Computed values

- MnCu2In (Fm-3m): r2SCAN+rVV10 DOS near EF (about ±0.4 eV) 0.324 states/eV per atom, spin polarisation of the electronic states near the Fermi level -17.93 %, largest on-site spin moment 4.031 Bohr magnetons
- barium niobium titanium oxide Ba3NbTi2O9 (P-3m1, no. 164), Nb_Ba[0] (site 1 of 2), supercell of 30 atoms: MS-PBEl DOS near EF (about ±0.4 eV) 0.291 states/eV per atom
- Ge2IrLaSi (100) surface (I4mm, no. 107), t_film = 8.8 Å: DFT-PBEsol DOS near EF (about ±0.2 eV) 0.522 states/eV per atom
- C2HfN2Ti7 (Pmm2, no. 25), O_N (next to 2 Hf and 4 Ti), sublattice concentration 1/6: DFT-r2SCAN substitution energy -1.6 eV
- ScZr4In intermetallic (Cmmm, no. 65), (010) slab, t_film = 14.1 Å: DFT-r2SCAN ⟨dNN⟩ 3.096 angstrom, slab thickness between the outermost nuclei 11.68 angstrom, min. internuclear distance 3.096 angstrom
- Ba4SrCa3 (P4/mmm), neutral Ba vacancy, 32-atom cell, from the pure elements: DFT-HSE06 (remark: doubtful: it includes the strain energy of another functional's geometry) E_form 1.1 eV
- In2Ga2PSb3 (Amm2), neutral P-on-Ga antisite (next to 4 Sb), 32-atom cell: DFT-r2SCAN calculated HOMO-LUMO gap 0.000 eV
- zirconium gold germanide ZrAuGe2 (P4/mmm, no. 123), Ge_Au[0], 32 atoms per supercell, pure elements as reference: DFT-PBEsol (remark: doubtful) E_form 0.6 eV
- TiNbVSn (F-43m), (110) surface, 4.5 Å film: DFT-PBEsol (remark: doubtful) net magnetization 0.1 Bohr magnetons per atom
- barium silver germanide Ba4AgGe (C2/c, no. 15), (001) slab, t_film = 12.3 Å: DFT-r2SCAN surface formation energy 0.4 J m⁻²
- lithium barium arsenide Li2BaAs2 (I4/mmm, no. 139): DFT-PBEsol volume 21 Å³/atom
- BiCsI6InRb (F-43m, no. 216): evGW@r2SCAN calculated energy gap 1.2 eV
- double perovskite La2LiO6Ru, V_La[0], supercell of 40 atoms: HISS (remark: not the ground state; doubtful) calculated largest energy gap near the Fermi level 1.662 eV
- Au4CuInSn6 intermetallic (R3, no. 146), V_Sn[0] (site 1 of 2), supercell of 24 atoms: DFT-r2SCAN DOS near EF (about ±0.4 eV) 0.375 states/eV per atom
- PtPdCu2 (Fm-3m), (110) surface, 4.2 Å film: EAM (force field) surface formation energy 1.8 J m⁻²
- bismuth rhodium fluoride BiRhF6 (R-3, no. 148), Co_Rh, sublattice concentration 1/4: PBEsol+DMFT (remark: doubtful: the run may have ended in a false, metastable or unconverged electronic or spin state) largest screened d-shell local moment in the paramagnetic phase 2.849 Bohr magnetons, largest instantaneous d-shell moment m_inst 2.873 Bohr magnetons